We ran LDA on intermetallic Ta3Nb2W (space group No. 65) (remark: doubtful: it includes the strain energy of another functional's geometry) and found that its ΔH_mix relative to Nb5W (Cmmm) and Ta5W (Cmmm) is -8.330 meV per atom.